First-principles data

| Crystal | Space group | Case | Method | Result |
|---|---|---|---|---|
| LiNbO3-type magnesium titanate | R3c | uniaxially strained by -1% along [0001] | r2SCAN | energy difference ΔE with respect to the unstrained lattice 0.875 meV per atom; uniaxial stress (tension positive) -2.458 GPa |
| delafossite PdCoO2 | R-3m | +2.4% shear strain between [11-20] and [0001] | PET-OMat-S (machine-learned potential) | energy difference ΔE with respect to the unstrained lattice 1.064 meV per atom; shearing stress (τ) 1.314 GPa |